{"compound": "Si-I", "system": "nearest-neighbor C_Si–V_Si pair, charge -1, spin 1/2, about Cs symmetry, nucleus: Si with 4 Si at 2.35 to 2.36 Å, 3.81 Å from the atom with the most spin, mean of 2 alike", "method": "HSE06 hybrid DFT", "remark": "the isotropic part lacks core polarization", "isotropic HFCC of ²⁹Si [MHz]": -31.9, "A_dip(²⁹Si) (A∥ = A_iso + 2A_dip) [MHz]": -4.72}
{"compound": "4H-SiC", "space_group": "P63mc", "system": "N on C's site next to a vacancy of Si, 4H polytype, charge -1, spin 1, on the hexagonal site of C and the quasi-cubic site of Si, about Cs symmetry, nucleus: Si with 4 C at 1.82 to 1.90 Å, 1.82 Å from the atom with the most spin, mean of 2 alike, the lower in isotropic coupling's size of 2 such", "method": "DD-PBE0 on HSE06 geometries", "remark": "the isotropic part lacks core polarization", "isotropic HFCC of ²⁹Si [MHz]": 12.5, "A_dip(²⁹Si) (A∥ = A_iso + 2A_dip) [MHz]": 0.09}